First-principles data

GW (G0W0 from r2SCAN) gives rock-salt baria (Fm-3m, cubic) a calculated least direct gap of 3.84 eV, a quasiparticle weight at valence top of 0.75, a quasiparticle weight at conduction bottom of 0.84, a calculated band gap with spin-orbit coupling of 3.81 eV and a calculated least direct gap with spin-orbit coupling of 3.81 eV. In experiments on it, the smallest direct gap is 3.98 eV (NaCl type, single crystal, 2 K, direct gap at X point) and the band gap is 4.0 eV (rocksalt).
r2SCAN meta-GGA predicts that tetragonal In5IrY (P4/mmm, tetragonal) has a wavelength (dip in reflectance) of 480 nm and a reflectance (dip in reflectance) of 53 %.
r2SCAN meta-GGA predicts that rhombohedral Lu2SrK7B15O30 (R32, rhombohedral) has an electrons per atom (filled shells, B 2p) of 1.1, a band centre from the valence band top (filled shells, B 2p) of -4.66 eV, an electrons per atom (filled shells, O 2p) of 5.0 and a band centre from the valence band top (filled shells, O 2p) of -2.64 eV.
r2SCAN shifted to the HSE06 gap gives triclinic Pu2CsO8 (P1, triclinic) a refractive index at long wavelengths of 2.00, an electronic permittivity of 4.01, a refractive index at 589 nm of 2.20, a birefringence at long wavelengths of 0.604, a birefringence at 589 nm of 0.826 and an onset of direct absorption at 1 per μm of 2.35 eV.
r2SCAN meta-GGA gives tetragonal CuRh4Ca2As3 (P-4m2, tetragonal) a plasma frequency of 3.45 eV, a rms Fermi velocity of 3.69 ×10⁵ m/s, a resistivity times mean free path of 16.7 ×10⁻¹⁶ Ω m², a lowest plasma frequency of 3.18 eV, a highest plasma frequency of 3.58 eV and a resistivity times mean free path along best axis of 15.5 ×10⁻¹⁶ Ω m².
r2SCAN meta-GGA predicts that tetragonal Mg2LaGeSi (I4mm, tetragonal) has an elastic constant (C11) of 133 GPa, an elastic constant (C12) of 32.9 GPa, an elastic constant (C13) of 39.2 GPa, an elastic constant (C33) of 112 GPa, an elastic constant (C44) of 38.7 GPa and an elastic constant (C66) of 53.3 GPa.
r2SCAN meta-GGA predicts that tetragonal Ga7PdLa2 (P-4m2, tetragonal) has an electrons per atom (filled shells, Ga 4s) of 1.0, a band centre from the Fermi level (filled shells, Ga 4s) of -6.97 eV, an electrons per atom (filled shells, Ga 4p) of 2.1 and a band centre from the Fermi level (filled shells, Ga 4p) of -3.51 eV.
r2SCAN+rVV10 gives cubic PaFr2Br6 (Fm-3m, cubic) a formation energy of -1.94 eV/atom.